single chromium adatom on the chlorine-terminated (111) surface of silicon (one chlorine atom per top-layer atom) | r2SCAN+rVV10 | shortest interatomic distance to Cl at the top of the lowest hopping barrier: 2.33 Å | vertical distance above the clean surface's outermost atom at the saddle of the minimum-barrier hop: -0.21 Å | magnitude of the Hirshfeld atomic spin population N↑ − N↓ of the adatom at the easiest hop's saddle point: 4.25 μ_B